{"formula": "MoS2: monolayer MoS2 with 1 Cl and 1 H added, and 1 S removed, structure 472f86", "xc": "r2SCAN", "energy relative to the initial configuration [eV]": -0.30}
{"formula": "HfO2: the (−111) surface of monoclinic HfO2 with 3 O and 2 H added, structure b50d1c", "xc": "PBEsol", "energy relative to the initial configuration [eV]": -1.52}